DFT results

When the point defect V_Ta^{0} in a sheet of WTaSe4 (36-atom supercell) is calculated with PBE (remark: doubtful), the density of states within about 0.4 eV of the Fermi level is 0.493 states/eV per atom.

When YB12 (001) (#225) (t_film = 7.5 Å) is calculated with LDA, the density of states within about 0.2 eV of the Fermi level is 0.323 states/eV per atom.

When a neutral Ge vacancy (site 1 of 2) in GeSi2N4 (Pm) (28-atom cell) is calculated with PBE, the net spin moment of the cell is 4 μB and the largest spin moment on one atom is 0.696 μB.

When CuMg2GaS4 (I-42m) is calculated with PBEsol, the volume is 20 Å³ per atom.

When zinc-blende BiGa is calculated with PBEsol, the lattice constant a is 6.327 Å, the density is 7.309 g/cm³, the mean distance to the nearest neighbour is 2.740 Å and the shortest distance between two atoms is 2.740 Å.

We ran PBEsol on In3SbBi2 (#156) and found that its density of states within about 0.4 eV of the Fermi level is 0.101 states/eV per atom.

When a neutral Se vacancy in a sheet of WSeTe (36-atom cell) is calculated with r2SCAN, the ionization potential is 4.9 eV.

When the (11-20) surface of Tl2ClBr (R-3m) (6.8 Å film) is calculated with HSE06, the calculated smallest direct gap is 2.678 eV.

When the point defect V_Ga^{0} (4-fold site) in Ga3K2 (#139) (30-atom host supercell, K-rich regime) is calculated with PBE+D3(BJ) (remark: doubtful: it includes the strain energy of another functional's geometry), the defect formation energy is 1.0 eV.

We ran PBE on the (11-20) surface of ScP (P63/mmc) (9.2 Å film) and found that its density of states within about 0.2 eV of the Fermi level is 0.283 states/eV per atom.

We ran PET-OMAD-S (machine-learned potential) on GeSn4SiN8 (#6) and found that its volume is 15 Å³ per atom.

When a two-dimensional (2D) nanosheet of 2H β-GaSe (4L) is calculated with r2SCAN+D3(BJ), the electron affinity is 3.9 eV. In experiments on GaSe (phase not stated), the electron affinity is 3.35 eV.

When a sheet of SnMgTiTe4 (R3m) (1 layer) is calculated with rVV10 (remark: doubtful), the work function is 5.0 eV.

We ran LDA on WTaO4 (#65) (remark: doubtful: it includes the strain energy of another functional's geometry) and found that its energy of formation is -2.6 eV per atom.

We ran PBE on a (110) film of CuZn (about 8 Å thick, with Ni for the outermost Cu) and found that its mean distance to the nearest neighbour is 2.520 Å, its height between the outermost atoms is 6.528 Å and its distance from a replaced site to the nearest atom of the rest of the film is 2.458 Å.

When a neutral C vacancy (next to 6 Ti) in HfTi3C2N2 (Pmm2) (32-atom cell, from the pure elements) is calculated with PET-OMAD-S (machine-learned potential), the defect formation energy is 1.6 eV.

We ran PBE on ZrHf5N6 (#164) and found that its lattice constant a is 3.214 Å and its lattice constant c is 15.75 Å.

We ran LDA on Ca2SrBa3K2 (#160) and found that its calculated band gap is 0.0 eV.

We ran r2SCAN+rVV10 on Ge2SiC (#156) and found that its density of states within about 0.2 eV of the Fermi level is 0.122 states/eV per atom.

When NbTiO4 (100) (#65) (t_film = 9.9 Å) is calculated with PBEsol, the work function is 4.8 eV.

When Sn substituting for Ge in ThGeTe (I4/mmm) (25% Sn) is calculated with PBEsol (remark: doubtful), the density of states within about 0.4 eV of the Fermi level is 0.273 states/eV per atom.

We ran PBEsol on ZnHgSe2 (11-20) (#156) (t_film = 8.3 Å) and found that its mean distance to the nearest neighbour is 2.453 Å, its distance between the film's outermost nuclei is 6.949 Å and its shortest distance between two atoms is 2.377 Å.

We ran PBE on SrPbZrNbO6 (P2/m) (remark: doubtful: it includes the strain energy of another functional's geometry) and found that its energy of formation is -2.6 eV per atom.

We ran EAM (force field) on CuAl2 (10-10) (#164) (t_film = 9.8 Å) and found that its surface energy is 1.2 J/m².

When Si3CGe2 (#156) is calculated with PBE, the lattice constant a is 3.671 Å and the lattice constant c is 18.50 Å.

When Th3Ge2 (101) (#127) (t_film = 5.5 Å) is calculated with r2SCAN, the mean distance to the nearest neighbour is 2.864 Å, the distance between the film's outermost nuclei is 4.394 Å and the shortest distance between two atoms is 2.566 Å.

When Ga substituting for Mg in MgCdTe2 (R3m) (under +0.75% of biaxial strain in the (0001) plane ({111} on the underlying cubic axes), 1 in 7) is calculated with PBEsol, the lattice constant a is 4.613 Å, the lattice constant c is 22.25 Å, the mean distance from the doped site to its 4 nearest neighbours is 2.777 Å and the change in volume per atom is 0.248 %.

We ran PBEsol on the point defect Mg_In in Al2InP3 (#156) (site fraction 1/4) and found that its lattice constant a is 3.930 Å, its lattice constant c is 9.811 Å, its mean distance from the doped site to its 4 nearest neighbours is 2.481 Å and its change in volume per atom is -0.731 %.

We ran r2SCAN on a neutral Mg vacancy (next to 1 Se and 3 Te) in Mg2SeTe (Pmn21) (32-atom cell) and found that its mean outward shift of the defect site's first shell of neighbours is -0.308 Å and its largest shift of a host atom is 0.766 Å.

When Cd5S2Se2Te (100) (#119) (t_film = 8.6 Å) is calculated with PBEsol, the mean distance to the nearest neighbour is 2.550 Å, the distance between the film's outermost nuclei is 7.737 Å and the shortest distance between two atoms is 2.468 Å.

When the point defect Fe_Mo in body-centered cubic Mo (with 12.5% iron) is calculated with revPBE, the density of states within about 0.4 eV of the Fermi level is 0.763 states/eV per atom, the spin polarisation near the Fermi level is 8.60 %, the net spin moment of the cell is 2.135 μB and the largest spin moment on one atom is 2.266 μB.

We ran PBE on NiAs-type CrSe (10-10) (t_film = 9.8 Å) (remark: not the ground state) and found that its mean distance to the nearest neighbour is 2.630 Å, its distance between the film's outermost nuclei is 8.780 Å and its shortest distance between two atoms is 2.622 Å.